formula  space group  case  theory  result  expt.
In2Ga4N3As3  P3m1, #156  carbon replacing nitrogen (C(N)) (site 3 of 3), C doping level: 16.7%  PBE  lattice constant a 3.708 Å; lattice constant c 18.93 Å; mean distance from the doped site to its 4 nearest neighbours 2.175 Å; change in volume per atom -0.649 %  -
rutile-type ruthenium dioxide  -  -  PBEsol  lattice constant a 4.461 Å; lattice constant c 3.088 Å; density 7.191 g/cm³; mean distance to the nearest neighbour 1.931 Å; shortest distance between two atoms 1.931 Å  a = 4.5, c = 3.107 Å, density 7.05 g/cm³ (tetragonal, 298 K)
costibite (cobalt antimony sulfide)  -  -  r²SCAN  density of states within about 0.2 eV of the Fermi level 0.095 states/eV per atom  -
AlAg3  Pm-3m  neutral Ag vacancy, 32-atom cell, Al-rich  PBE  formation energy 0.65 eV  -